Calculated properties

near-interfacial V_O in an amorphous Al2O3/SiO2 bilayer, both layers amorphous (d_int = 0.5 Å (in a-SiO2, from interface #1)) was studied in DFT-r2SCAN (remark: one site in one model; a lower state of another sort isn't counted; the same calculation in HSE06 missed its lab check), where its (+2/0) charge transition level above the a-Al2O3 VBM equals 1.17 eV.
Within DFT-HSE06, interstitial carbon near the 4H-SiC(0001)/Al2O3 interface (0.5 Å deep in amorphous Al2O3, counted from interface 2 (C face (000-1) of 4H-SiC), coordinated by 1 C and 3 Si at charge +2, by 2 Al, 1 C and 1 Si at charge -4) (remark: one site in one model; a metastable level; includes a wider rearrangement of the stack; its depth differs with its charge; this method missed its lab check) is found to have a (+1/0) charge transition level above the a-Al2O3 VBM of 3.06 eV and an Ec − E(+1/0), amorphous Al2O3 of 2.38 eV.
Within DFT-HSE06, a P vacancy near the Al2O3/In-terminated InP(001) interface (7.9 Å into the InP from interface 2, the lower cation-terminated (001) face of InP against Al2O3, at a site bonded to 4 In) (remark: one site in one model; a metastable level; this method missed its lab check) is found to have a (+2/+1) charge transition level above the a-Al2O3 VBM of 1.40 eV, an Ec − E(+2/+1), amorphous Al2O3 of 4.04 eV, an ε(+1/0) − E_VBM, InP of 1.14 eV, a distance below the InP CBM of the Fermi level at which charge states +1 and 0 have equal formation energy of 0.18 eV, a (+1/0) charge transition level above the a-Al2O3 VBM of 2.38 eV and an Ec − E(+1/0), amorphous Al2O3 of 3.05 eV.
interstitial O near the interface of amorphous HfO2 on amorphous Al2O3 (0.9 Å into the amorphous Al2O3 from interface 2, bonded to 2 O at charge +2, bonded to 2 Al + 2 Hf at charge -2) was studied in DFT-HSE06 (remark: one site in one model; a metastable level; includes a wider rearrangement of the stack; the defect moves or rebonds away from this site; not converged with the cell's size; this method missed its lab check), where its (-1/-2) charge transition level above the a-Al2O3 VBM equals 1.19 eV and its Ec − E(-1/-2), amorphous Al2O3 equals 4.25 eV.
an As vacancy near the interface of Al2O3 on cation-terminated In0.5Ga0.5As(001) (4.9 Å into the In0.5Ga0.5As from interface 1, the upper cation-terminated (001) face of In0.5Ga0.5As against Al2O3, at a site bonded to 2 Ga + 2 In) was studied in DFT-HSE06 (remark: one site in one model; one charge is only metastable; includes a wider rearrangement of the stack; not converged with the cell's size; this method missed its lab check), where its (+2/+1) charge transition level above the a-Al2O3 VBM equals 1.83 eV, its Ec − E(+2/+1), amorphous Al2O3 equals 3.61 eV, its ε(+1/0) − E_VBM, In0.5Ga0.5As equals 0.84 eV, its distance below the In0.5Ga0.5As CBM of the Fermi level at which charge states +1 and 0 have equal formation energy equals -0.32 eV, its (+1/0) charge transition level above the a-Al2O3 VBM equals 3.23 eV and its Ec − E(+1/0), amorphous Al2O3 equals 2.21 eV.